gamma-GeSe in P6₃mc, no. 186 by r2SCAN+rVV10 => energy above hull 0.0 meV/atom, cohesive energy 3.62 eV/atom, density 5.31 g/cm³; vs experiment: GeSe (Pnma): cohesive energy 642 kJ/mol (heats of formation); GeSe (orthorhombic, Pnma): density 5.52 g/cm³
orthorhombic BaSi₂O₅ by r²SCAN => electronic permittivity 2.63, ionic permittivity 5.06, refractive index 1.62, birefringence 0.028, reflectance below the gap 0.056, electronic polarisability 10.2 Å³ per formula unit; vs experiment: refractive index 1.617 (sanbornite (β, orthorhombic), at 589 nm, single value for biaxial crystal)